First-principles data

According to r2SCAN with spin–orbit coupling, AlGaCr$_{4}$ (space group #65) has a magnetocrystalline anisotropy K of 0.12 MJ/m³ and a magnetocrystalline anisotropy (MCA) of 0.015 meV per magnetic atom. According to r2SCAN with spin–orbit coupling, Cu$_{3}$Pd$_{12}$Fe (space group #123) has a magnetocrystalline anisotropy K of -0.25 MJ/m³ and a magnetocrystalline anisotropy (MCA) of -0.36 meV per magnetic atom. At the r2SCAN with spin–orbit coupling level, Ir$_{3}$CrNa$_{4}$S$_{8}$ (space group #166) shows a magnetocrystalline anisotropy K of 0.023 MJ/m³ and a magnetocrystalline anisotropy (MCA) of 0.040 meV per magnetic atom. According to r2SCAN with spin–orbit coupling, Mn4FeCo10Si5 (space group R-3m) has a magnetocrystalline anisotropy K of -0.0009 MJ/m³ and a magnetocrystalline anisotropy (MCA) of -0.0001 meV per magnetic atom. At the r2SCAN with spin–orbit coupling level, ZrNa$_{2}$RbF$_{8}$ (space group #10) shows a magnetocrystalline anisotropy K of 0.0010 MJ/m³ and a magnetocrystalline anisotropy (MCA) of 0.0006 meV per magnetic atom. According to r2SCAN with spin–orbit coupling, Ga$_{2}$Mn$_{2}$YC (space group #123) has a magnetocrystalline anisotropy K of 0.092 MJ/m³ and a magnetocrystalline anisotropy (MCA) of 0.026 meV per magnetic atom. At the r2SCAN with spin–orbit coupling level, TiV2Te6 (space group C2/m) shows a magnetocrystalline anisotropy K of 0.54 MJ/m³ and a magnetocrystalline anisotropy (MCA) of 0.40 meV per magnetic atom. At the r2SCAN with spin–orbit coupling level, PdRhFeV (space group #99) shows a magnetocrystalline anisotropy K of 0.13 MJ/m³ and a magnetocrystalline anisotropy (MCA) of 0.023 meV per magnetic atom. According to r2SCAN with spin–orbit coupling, Pb2CeMnO6 (space group C2/m) has a magnetocrystalline anisotropy K of 0.0048 MJ/m³ and a magnetocrystalline anisotropy (MCA) of 0.0041 meV per magnetic atom. At the r2SCAN with spin–orbit coupling level, PdRh$_{4}$Ni (space group #123) shows a magnetocrystalline anisotropy K of -0.66 MJ/m³ and a magnetocrystalline anisotropy (MCA) of -0.11 meV per magnetic atom. According to r2SCAN with spin–orbit coupling, GaPt$_{6}$Ni$_{2}$ (space group #12) has a magnetocrystalline anisotropy K of 1.22 MJ/m³, a magnetocrystalline anisotropy (MCA) of 0.49 meV per magnetic atom, a μ₀H_a of 12 T, a hardness parameter κ of 5.00 and an upper limit of the energy product of 12 kJ/m³. According to r2SCAN with spin–orbit coupling, TaNiRhGa (space group I-4m2) has a magnetocrystalline anisotropy K of 0.52 MJ/m³, a magnetocrystalline anisotropy (MCA) of 0.18 meV per magnetic atom, a μ₀H_a of 6.2 T, a hardness parameter κ of 3.84 and an upper limit of the energy product of 9 kJ/m³. At the r2SCAN with spin–orbit coupling level, RhCoSc$_{2}$ (space group #123) shows a magnetocrystalline anisotropy K of -0.0070 MJ/m³ and a magnetocrystalline anisotropy (MCA) of -0.0028 meV per magnetic atom. At the r2SCAN with spin–orbit coupling level, Na3VCl6 (space group C2) shows a magnetocrystalline anisotropy K of 0.0024 MJ/m³ and a magnetocrystalline anisotropy (MCA) of 0.0035 meV per magnetic atom. At the r2SCAN with spin–orbit coupling level, RhPt6Au (space group P4/mmm) shows a magnetocrystalline anisotropy K of 4.18 MJ/m³, a magnetocrystalline anisotropy (MCA) of 3.2 meV per magnetic atom and a μ₀H_a of 33 T. At the r2SCAN with spin–orbit coupling level, Mg2Cr3O8 (space group P-1) shows a magnetocrystalline anisotropy K of 0.41 MJ/m³, a magnetocrystalline anisotropy (MCA) of 0.11 meV per magnetic atom, a μ₀H_a of 2.0 T, a hardness parameter κ of 1.38 and an upper limit of the energy product of 54 kJ/m³.